First-principles data

[DFT-PBEsol] HfMoN2 (space group Pnma): computed band gap = 0.00 eV
[SevenNet-0 (machine-learned potential)] HfSc7As4 (space group I-42m): energy of formation = -0.93 eV per atom
[SevenNet-l3i5 (machine-learned potential)] ordered Ba0.5Sr0.5Ta0.5Nb0.5O3 (space group F-43m): shear modulus (Hill average) = 71.28 GPa, Young's modulus (Hill average) = 187.6 GPa, highest zone-centre vibration of the computed cell = 667.5 cm⁻¹, Poisson's ratio (Hill average) = 0.316, longitudinal speed of sound in a polycrystal = 6.114 km/s, transverse speed of sound in a polycrystal = 3.173 km/s
[HISS] Ga2AlNAs2 (space group Cm) (remark: doubtful): computed band gap = 0.60 eV